When Al substituting for In (site 1 of 3) in Ag2In [P-6m2] (1 in 16) is calculated with DFT (r2SCAN) (remark: doubtful), the electronic density of states near the Fermi level (within about 0.4 eV) is 0.244 states/eV per atom.
When Ti3Cu2AgS8 [R-3m] is calculated with DFT-PBEsol, the enthalpy of formation is -0.94 eV per atom.
When Ag2SbTe2Se [Cmc2_1, orthorhombic] is calculated with DFT-PBEsol, the a is 12.25 Å, the b lattice parameter is 7.206 Å, the unit cell dimension c is 7.813 Å, the D_calc is 6.469 g/cm^3, the average nearest-neighbour interatomic distance is 2.620 Å and the minimum interatomic distance is 2.564 Å.
We ran DFT (r2SCAN) on Ba5SbP2 [Fmmm, orthorhombic] and found that its electronic density of states near the Fermi level (within about 0.4 eV) is 0.524 states/eV per atom.